Simulation summary

Formula  Space group  System  lab value  Method  Result
(0 1 0) PbS$_{2}$Sn surface  Amm2  film thickness 4.1 Å  -  PBEsol  ionization energy 4.9 eV
herzenbergite (stannous sulfide)  -  (0 1 0) surface plane, film thickness 8.1 Å  SnS (Pnma): electron affinity 3.65 eV (single crystal, 300 K, XPS and IPES)  PBEsol  electron affinity 4.1 eV
(0 0 1) B-tantalum(V) oxide surface  -  film thickness 13.4 Å  Ta2O5 (phase not stated): electron affinity 3.3 eV  LDA  electron affinity 6.0 eV
(0001) hcp lanthanum metal surface  -  film thickness 8.9 Å  -  LDA  density of states within about 0.2 eV of the Fermi level 2.317 states/eV per atom
(1 0 0) AsGa$_{3}$N$_{2}$ surface  I-4m2  film thickness 5.3 Å  -  PBE  work function 4.2 eV
TlAlPAs  P3m1  (11-20) surface, 4.1 Å film  -  HSE06+D3(BJ)  ionization energy 5.9 eV
(0001) alpha-quartz silicon(IV) oxide surface  P3$_{2}$21  film thickness 7.4 Å  bulk SiO2 (hexagonal, P3121): band gap 8.9 eV (direct)  PBE+D3(BJ)  calculated band gap 3.4 eV
Y2Sc3N5  I4/mmm  -  -  MACE-MPA-0 (machine-learned potential)  elastic constant C44 149.4 GPa; Poisson's ratio (Hill average) 0.189